{"formula": "a-HfO2 with a surface OH coverage of 6.7 per nm²", "case": "reaction O-H* + HfCl4 → O-HfCl3* + HCl at a full inhibitor layer of aniline (bound by aniline + OH* → C6H6N* + H2O; 4.2 per nm²), less one molecule per cell,, cell footprint 1.19 nm²", "xc": "r2SCAN+rVV10", "remark": "not checked against measurements; one patch of a glass that a learned potential made", "ΔE, separated reactants → separated products [eV]": -0.72}
{"formula": "reaction of adsorbed MoO2Cl2 with adsorbed SiH3 to form adsorbed MoO2Cl and SiH3Cl on Mo(110)", "xc": "RPBE//rev-vdW-DF2", "remark": "this method puts whole depositions too far uphill", "reaction energy relative to isolated adsorbed species, without coadsorbate interactions [eV]": 0.26}
{"formula": "loss of one O atom from adsorbed HCHO to the surface, forming CH2* and O*, on Si-terminated Mo5Si3(110)", "xc": "r2SCAN+rVV10//rev-vdW-DF2", "remark": "not checked against measurements", "reaction energy relative to isolated adsorbed species, without coadsorbate interactions [eV]": -1.10}
{"formula": "amorphous phase of MgSiO3", "case": "reaction Si-O + NH3 → Si-NH2 + H-O of one molecule with one Si-O bond, mean of representative bonds, n = 3", "xc": "r2SCAN on r2SCAN+rVV10 geometries", "remark": "the same calculation in r2SCAN+rVV10 missed its lab check on reaction energies; a learned potential made the glass; the search is unsure in glasses with a metal; at some sites the attacked bond doesn't fully break; includes a settling of the glass itself; at some sites it includes a settling of the glass itself", "E(product) − E(empty glass) − E(free molecule) [eV]": 1.86}